DFT results

r2SCAN meta-GGA run on amorphous In-Ga-Zn-O (In:Ga:Zn = 1:3:2), O atom (bonded to 2 Ga and 1 Zn; 2.81 Å from the defect) at interstitial H (charge -1; as H on metal; nearest metals Ga at 1.6 Å, Zn at 2.3 Å, Zn at 2.4 Å, Ga at 2.7 Å and Zn at 3.1 Å) (remark: such values missed their lab check; a learned potential made the glass; usually not the lowest form at this charge; the sign means little, as η is near 1) finished: nuclear quadrupole coupling constant C_Q of ¹⁷O = -3.16 MHz, ηQ = 0.97
r²SCAN+rVV10 run on one Au adatom at the triangular-microfaceted B step of the Os(0001) surface finished: ΔE(terrace → step foot) = -0.526 eV